AcScAu2Ge2 in P-3m1 by r2SCAN meta-GGA -> theoretical VBM–CBM gap 0.0 eV
Au$_{2}$Y$_{6}$Se in P2$_{1}$/c by r2SCAN meta-GGA -> theoretical VBM–CBM gap 0.0 eV
C14H19ClO in P21/m by r2SCAN+rVV10 -> theoretical VBM–CBM gap 3.2 eV
SnGa$_{10}$Ag$_{2}$ in Fmmm by HSE06 hybrid DFT -> theoretical VBM–CBM gap 0.0 eV
Zr$_{3}$Gd$_{4}$O$_{12}$ in P-1 by HSE06 hybrid DFT -> theoretical VBM–CBM gap 5.6 eV
OsHCl$_{6}$ in P-1 by HSE06 hybrid DFT -> theoretical VBM–CBM gap 1.8 eV
Ag6W3O8(TeO3)4 in C2/c by HSE06 hybrid DFT -> theoretical VBM–CBM gap 3.9 eV
BiIn$_{3}$Se in P2$_{1}$/m by HSE06 hybrid DFT -> theoretical VBM–CBM gap 0.0 eV
InMg$_{2}$K$_{2}$Cl$_{7}$ in I4/mmm by HSE06 hybrid DFT -> theoretical VBM–CBM gap 5.0 eV
Co(NH3)6(SeCN)Cl2 in C2/m by HSE06 hybrid DFT -> theoretical VBM–CBM gap 4.2 eV
cubic double perovskite strontium aluminum niobate by HSE06 hybrid DFT -> theoretical VBM–CBM gap 4.5 eV
quadruple perovskite Mn$_{7}$BiO$_{12}$ in Cm by HSE06 hybrid DFT -> theoretical VBM–CBM gap 0.5 eV
KMnFe2Br8 in P1 by HSE06 hybrid DFT -> theoretical VBM–CBM gap 1.5 eV
Y$_{2}$TbNa$_{3}$Te$_{6}$ in C2/m by HSE06 hybrid DFT (remark: 4f levels left out) -> theoretical VBM–CBM gap 1.8 eV
Li2PuBr6 in P-31m by r2SCAN+rVV10 -> theoretical VBM–CBM gap 0.9 eV
BaCaAl4O8 in Imm2 by HSE06 hybrid DFT -> theoretical VBM–CBM gap 6.3 eV
Au$_{2}$Pd$_{3}$Fe in Cmmm by r2SCAN meta-GGA -> theoretical VBM–CBM gap 0.0 eV
Sr$_{6}$Sb$_{2}$O$_{11}$ in P1 by r2SCAN meta-GGA -> theoretical VBM–CBM gap 3.3 eV
ZrMnBa$_{2}$S$_{5}$ in Cmc2$_{1}$ by r2SCAN+rVV10 -> theoretical VBM–CBM gap 0.9 eV
ZnZr$_{2}$Si$_{2}$ in C2/m by r2SCAN meta-GGA -> theoretical VBM–CBM gap 0.0 eV
Pd$_{16}$Sr$_{3}$O$_{32}$ in P-1 by HSE06 hybrid DFT -> theoretical VBM–CBM gap 0.2 eV
In$_{4}$Sr$_{2}$Ba$_{3}$ in P-3m1 by r2SCAN meta-GGA -> theoretical VBM–CBM gap 0.0 eV
CaRuF6 in R-3 by HSE06 hybrid DFT -> theoretical VBM–CBM gap 2.5 eV
Cu4GaAl in C2/m by r2SCAN meta-GGA -> theoretical VBM–CBM gap 0.0 eV
ScAgCs$_{2}$I$_{6}$ in Fm-3m by r2SCAN+rVV10 -> theoretical VBM–CBM gap 2.5 eV
RbCsSiSeS$_{2}$ in C2/m by HSE06 hybrid DFT -> theoretical VBM–CBM gap 3.6 eV
Ga$_{2}$BaB$_{2}$O$_{7}$ in Cmcm by r2SCAN meta-GGA -> theoretical VBM–CBM gap 4.9 eV
Y$_{2}$TlF$_{7}$ in Cmmm by HSE06 hybrid DFT -> theoretical VBM–CBM gap 6.6 eV
ordered Hf$_{0.5}$Ti$_{0.5}$O$_{2}$ in I4$_{1}$md by GW (G0W0@r2SCAN) -> theoretical VBM–CBM gap 4.2 eV [observed: Hf0.5Ti0.5O2 (orthorhombic, Pbcn): optical gap = 3.42 eV (film, as deposited, indirect allowed transition, XPS Hf:Ti 0.48:0.52, optical absorption)]
TiF4 in C2/c by r2SCAN+rVV10 -> theoretical VBM–CBM gap 5.6 eV
Sc$_{2}$PdBaSe$_{4}$ in Cmcm by HSE06 hybrid DFT -> theoretical VBM–CBM gap 1.1 eV
TcNa$_{3}$Br$_{7}$ in Cm by HSE06 hybrid DFT -> theoretical VBM–CBM gap 2.3 eV